First-principles data

We ran PBEsol on rescaled r²SCAN geometries on the N_i defect in CoSi (cobalt monosilicide) (P2_13) (in equilibrium with NH3 and H2 at 1 bar each, compound phases excluded) (remark: not checked against measurements) and found that its base-10 logarithm of the solid solubility of nitrogen at 100 °C in atoms per matrix atom is -48.0, its base-10 logarithm of the solid solubility of nitrogen at 400 °C in atoms per matrix atom is -26.1 and its base-10 logarithm of the solid solubility of nitrogen at 800 °C in atoms per matrix atom is -15.7.
When the N_i defect in PtAl2 (platinum dialuminide) (Fm-3m) (in equilibrium with NH3 and H2 at 1 bar each, compound phases excluded) is calculated with r²SCAN (remark: not checked against measurements; the lowest interstitial has a host atom off its site, which may take a high barrier to reach; in the undisturbed crystal it would dissolve less, bind to vacancies much more strongly and perhaps move faster), the base-10 logarithm of the solid solubility of nitrogen at 100 °C in atoms per matrix atom is -11.3, the base-10 logarithm of the solid solubility of nitrogen at 400 °C in atoms per matrix atom is -5.4 and the base-10 logarithm of the solid solubility of nitrogen at 800 °C in atoms per matrix atom is -2.3.